First-principles data

| compound | space group | case | observed | method | remark | result |
|---|---|---|---|---|---|---|
| cadmoselite (CdSe) | - | Au at an interstitial site | - | HSE06 + a hydrogenic model with r²SCAN's band mass | a lower state may be missing; spin-orbit coupling matters here, and is left out; less sure for a partly filled d or f shell; this method missed its lab check | transition level above valence band (+1/0) 1.57 eV; transition level below conduction band (+1/0) 0.02 eV |
| zinc-blende CdS | - | substitutional Bi impurity at the S site | - | r²SCAN with HSE06 band edges | spin-orbit coupling matters here, and is left out; a charge may not be stable; an unsure finite-size correction; this method missed its lab check | transition level above valence band (+5/+3) 0.01 eV; transition level below conduction band (+5/+3) 2.10 eV; transition level above valence band (+3/+2) 0.29 eV; transition level below conduction band (+3/+2) 1.82 eV |
| baddeleyite (ZrO2) | - | substitutional C impurity at the O site, 3-fold Zr-coordinated O site, mean distance 2.09 Å, total magnetic moment 1 μB for q = +5 and 0 μB for q = +4, metastable configuration for q = +5 | - | HSE06 | it has rearranged away from the named sites; one charge is never the lowest (negative U) | transition level above valence band (+5/+4) 1.43 eV; transition level below conduction band (+5/+4) 3.86 eV |
| ordered Hf0.5Zr0.5O2 | Pc, No. 7 | Sc–H complex (Sc_Hf–H_i), total spin moment of 1 μB in the +1 charge state and 0 μB in the 0 charge state, with a metastable structure in the +1 charge state | - | DD-r²SCAN | the host itself traps this carrier about as well | transition level above valence band (+1/0) 0.90 eV; transition level below conduction band (+1/0) 5.43 eV |
| 4H-SiC | - | Si–Si complex (Si_C–Si_C), lowest-energy structure taken separately for each charge | - | HSE06 | its two charges lie on unlike sites or axes; not checked against measurements | transition level above valence band (+1/0) 1.19 eV; pressure coefficient of the transition level's height above the valence band (+1/0) 12 meV/GPa; pressure coefficient of the transition level's depth below the conduction band (+1/0) -10 meV/GPa |
| Al3 N4 Y1 | Cm, No. 8 | substitutional Bi impurity at the Y site, ordered alloy | - | r²SCAN with HSE06 band edges | spin-orbit coupling matters here, and is left out; the host's gap may be too narrow | transition level above valence band (+2/+1) 1.61 eV; transition level below conduction band (+2/+1) 2.10 eV; transition level above valence band (+1/0) 2.30 eV; transition level below conduction band (+1/0) 1.41 eV |
| orthorhombic Sb2Se3 | Pnma | Ge on Se's site, on the 4c site with 3 Sb neighbours at a mean 2.87 Å | - | r²SCAN+rVV10 with HSE06 band edges | - | transition level above valence band (+4/+2) 0.49 eV; transition level below conduction band (+4/+2) 0.92 eV; transition level above valence band (+2/0) 0.59 eV; transition level below conduction band (+2/0) 0.82 eV; transition level above valence band (0/-2) 0.98 eV; transition level below conduction band (0/-2) 0.43 eV |
| beta-Si3N4 | - | Ge–Hf complex (Ge_Si–Hf_Si), lowest-energy structure taken separately for each charge | - | DD-r²SCAN | the pair may not be bound; its two charges lie on unlike sites or axes; not checked against measurements | transition level above valence band (0/-2) 5.01 eV; pressure coefficient of the transition level's height above the valence band (0/-2) 1 meV/GPa; pressure coefficient of the transition level's depth below the conduction band (0/-2) 13 meV/GPa |
| monoclinic HfO2 | - | Al–Al complex (Al_Hf–Al_Hf), total spin moment of 1 μB in the -1 charge state and 0 μB in the -2 charge state, with a metastable structure in the -2 charge state | - | DD-r²SCAN | one charge is never the lowest (negative U) | transition level above valence band (-1/-2) 1.77 eV; transition level below conduction band (-1/-2) 4.81 eV |
| rutile MgF2 | P42/mnm | Br on F's site | - | r²SCAN with HSE06 band edges | an unsure finite-size correction; the host's gap may be too narrow | transition level above valence band (+2/+1) 1.70 eV; transition level below conduction band (+2/+1) 7.76 eV |
| cubic La2O3 | - | substitutional S impurity at the O site | - | r²SCAN with HSE06 band edges | r2SCAN misplaces the host's 4f levels; an unsure finite-size correction; the host's gap may be too narrow | transition level above valence band (+6/+2) 1.22 eV; transition level below conduction band (+6/+2) 3.71 eV |
| diamond cubic Si | Fd-3m, No. 227 | C at an interstitial site, M_tot = 0 μ_B at q = 0, M_tot = 1 μ_B at q = -1 | Si (Fd-3m): defect level above the valence band = 1 eV (for C, acceptor (0/-), interstitial), defect level below the conduction band = 0.1 eV (for C, interstitial C, acceptor) | DD-r²SCAN | - | transition level above valence band (0/-1) 0.94 eV; transition level below conduction band (0/-1) 0.20 eV |
| interstitial Ir in amorphous TiO2 | - | ground-state site in each structural model, averaged over models | - | DD-PBE0 on r²SCAN geometries | not checked against measurements; a learned potential made the glass | transition level above valence band (+3/+1) 2.87 eV |
| bixbyite In2O3 | - | substitutional Au impurity at the In site, 6-fold O-coordinated In site, mean distance 2.18 Å, total magnetic moment 0 μB for q = +2 and 1 μB for q = +1 | - | r2SCAN | one charge is never the lowest (negative U); this method missed its lab check | transition level above valence band (+2/+1) 0.83 eV; transition level below conduction band (+2/+1) 0.84 eV |
| substitutional Ca on the W site in freestanding 2H-WSe2 monolayer | - | - | - | r²SCAN+rVV10 + spin-orbit coupling | such values missed their lab check | transition level above valence band (+1/0) -0.27 eV; transition level below conduction band (+1/0) 1.69 eV; transition level relative to the vacuum level (+1/0) -5.36 eV; transition level above valence band (0/-1) 0.59 eV; transition level below conduction band (0/-1) 0.83 eV; transition level relative to the vacuum level (0/-1) -4.50 eV |
| ordered In0.25Al0.75As | P-43m, No. 215 | substitutional Re impurity at the In site, ordered alloy | - | G0W0 from r²SCAN + r²SCAN relaxation energies | spin-orbit coupling matters here, and is left out; less sure for a partly filled d or f shell; not converged with the cell's size; not checked against measurements | transition level above valence band (+1/0) 0.85 eV; transition level above valence band (0/-1) 2.02 eV |
| YAG (Y3Al5O12) | Ia-3d, No. 230 | substitutional Fe impurity at the Al site, 24d site, 4-fold O coordination, mean distance 1.77 Å | - | r²SCAN with HSE06 band edges | less sure for a partly filled d or f shell; the host's gap may be too narrow; this method missed its lab check | transition level above valence band (+2/+1) 0.93 eV; transition level below conduction band (+2/+1) 5.32 eV; transition level above valence band (+1/0) 1.52 eV; transition level below conduction band (+1/0) 4.73 eV; transition level above valence band (0/-1) 4.46 eV; transition level below conduction band (0/-1) 1.80 eV |
| CdI2-type HfS2 | - | substitutional Na impurity at the Hf site | - | HSE06 | - | transition level above valence band (+1/-3) 0.55 eV; transition level below conduction band (+1/-3) 1.31 eV |
| sapphire (Al2O3) | - | substitutional Sn impurity at the Al site, M_tot = 0 μ_B at q = +1, M_tot = 1 μ_B at q = 0 | - | HISS | one charge is never the lowest (negative U); this method missed its lab check | transition level above valence band (+1/0) 6.82 eV; transition level below conduction band (+1/0) 2.62 eV |